At the SevenNet-l3i5 (machine-learned potential) level, the (001) surface of In8Sn (I4/mmm) (7.5 Å film) shows a surface energy of 0.25 J/m2. According to SevenNet-0 (machine-learned potential), the (100) face of Sr₄SbTe₂Cl (I4/mmm) (16.3 Å film) has a surface energy of 0.23 J/m2.